Simulation summary

## Al(C$_{2}$H$_{5}$)$_{2}$(acac) adsorbed on Al/Ir-terminated IrAl(110), acac: acetylacetonate
optB88-vdW//rev-vdW-DF2 results
remark: the same calculation in rev-vdW-DF2 missed its lab check; a bond is so stretched that an adsorbate may be little more than its pieces
adsorption energy (negative if bound): -1.87 eV
formation energy (against Al(s), CH4(g), H2O(g) and H2(g)): 3.98 eV

## H2O adsorbed on fluorinated α-Al2O3(0001), with 15.3 bridging F per nm², coverage 0.73 per nm², intact
RPA@PBEsol//r2SCAN+rVV10 results
remark: not checked against measurements
adsorption energy (negative if bound): -0.09 eV

## AlHCl$_{2}$ adsorbed on the Al-terminated Al$_{3}$Ti(110) surface
r2SCAN+rVV10//rev-vdW-DF2 results
remark: the same calculation in rev-vdW-DF2 missed its lab check
adsorption energy (negative if bound): -2.12 eV
formation energy (against Al(s), HCl(g) and H2(g)): -3.80 eV

## CO adsorbed on the Ir (211) facet
r2SCAN+rVV10//rev-vdW-DF2 results
remark: the same calculation in rev-vdW-DF2 missed its lab check
adsorption energy (negative if bound): -2.71 eV
formation energy (against CH4(g), H2O(g) and H2(g)): 0.36 eV

## Al(OMe)3 adsorbed on bare Cu(111), molecular adsorption, coverage 1.14 nm⁻²
rev-vdW-DF2 results
remark: the same calculation in r2SCAN+rVV10 missed its lab check; counts from the monomer, though the vapour can be largely dimers
adsorption energy (negative if bound): -1.40 eV

## TiCl4 adsorbed on bare Al(111), coverage 0.91 per nm², intact
r2SCAN+rVV10 results
remark: this method missed its lab check
adsorption energy (negative if bound): -1.13 eV

## β-Si$_{3}$N$_{4}$(0001) surface bearing 6.0 NH$_{2}$ and 6.0 NH per nm², with adsorbed HfCl$_{4}$, molecular adsorption, coverage 0.67 nm⁻²
RPA+rSE@PBEsol//r2SCAN+rVV10 results
remark: not checked against measurements
adsorption energy (negative if bound): -1.37 eV

## RuCp2 adsorbed on Ru(0001) precovered with 1.3 (Cp) per nm², supercell area of 1.59 nm²
rev-vdW-DF2 results
remark: this method missed its lab check on clean surfaces
adsorption energy (negative if bound): -0.71 eV

## TiCl$_{4}$ on GaAs(110) with OH on all top Ga sites and H on all top As sites, one per site, molecular adsorption, coverage 0.74 nm⁻²
r2SCAN+rVV10 results
remark: not checked against measurements; the surface is metastable, as it has a lower form; at best metastable, as a reacted form is lower in r2SCAN+rVV10
adsorption energy (negative if bound): -1.17 eV

## Al(C$_{2}$H$_{5}$)$_{3}$ adsorbed on the Al/Ni-terminated (110) surface of NiAl precovered with Al at 12.8 nm⁻², supercell area of 0.94 nm²
RPBE//rev-vdW-DF2 results
remark: the same calculation in rev-vdW-DF2 missed its lab check on clean surfaces; an adsorbed state may be short-lived
adsorption energy (negative if bound): -0.27 eV
change in adsorption energy from the clean surface (positive if weaker): -0.43 eV

## clean InAs(110) with adsorbed H$_{2}$S, molecular adsorption, coverage 0.64 nm⁻²
r2SCAN+rVV10 results
remark: this method missed its lab check
adsorption energy (negative if bound): -0.79 eV

## ClF3 adsorbed on bare rutile TiO2(110), coverage 0.87 per nm², intact
ωB97M-V//r2SCAN+rVV10 results
remark: not checked against measurements; depends on the slab's thickness; at best metastable, as a reacted form is lower in r2SCAN+rVV10
adsorption energy (negative if bound): -0.74 eV

## SiMe4 adsorbed on Si0.5Ge0.5(100)-(2×1), with one H on each dimer atom, molecular adsorption, coverage 0.82 nm⁻²
rev-vdW-DF2//r2SCAN+rVV10 results
remark: not checked against measurements; one random arrangement of the alloy
adsorption energy (negative if bound): -0.30 eV

## Ti(N(CH3)2)4 adsorbed on Si-terminated C54-TiSi2(111) precovered with 8.8 Cl per nm², supercell area of 1.82 nm²
r2SCAN+rVV10//rev-vdW-DF2 results
remark: the same calculation in rev-vdW-DF2 missed its lab check on clean surfaces; the surface itself rearranges; an adsorbed state may be short-lived; only a state on top of the layer, and a chemisorbed one may have been missed; may include a further rebuilding of the surface
adsorption energy (negative if bound): -0.71 eV

## benzene adsorbed on Si(100)-(2×1), with one Cl on each dimer atom, molecular adsorption, coverage 0.85 nm⁻²
r2SCAN+rVV10 results
remark: not checked against measurements
adsorption energy (negative if bound): -0.29 eV

## SiBr$_{4}$ adsorbed on the clean, buckled-dimer Ge(100)-p(2×2) surface, molecular adsorption, coverage 0.78 nm⁻²
RPBE-D3//r2SCAN+rVV10 results
remark: the same calculation in r2SCAN+rVV10 missed its lab check; at best metastable, as a reacted form is lower in r2SCAN+rVV10
adsorption energy (negative if bound): -0.51 eV